First-principles data

With PBEsol ΔSCF on r2SCAN+rVV10 geometries, we obtain for a surface Al atom (bonded to 3 O, and to C of the adsorbate; 0.4 Å above the adsorbate-free surface's top heavy atom; one of 2 alike) beside intact adsorbed AlMe2Cl on bare α-Al2O3(0001) (coverage 0.73 per nm²) (remark: its lab check passed, but had no case like this; its calibration, in a metal, may not carry over) a binding energy Eb of the aluminum 2p3/2 level with respect to the vacuum level of the surface without adsorbates (calibrated to one measured line) of 78.79 eV.